First-principles data

| Crystal | Symmetry | Method | Calculated minimum direct band gap [eV] |
|---|---|---|---|
| C12H10Br6CuN2O2 | P21/c | r2SCAN+rVV10 | 1.76 |
| Y2Cr2O7 | I41/a | r2SCAN+U | 0.62 |